InAl7N5P3 (space group Pm) by MACE-MPA-0 (machine-learned potential) -> incompressibility 129 GPa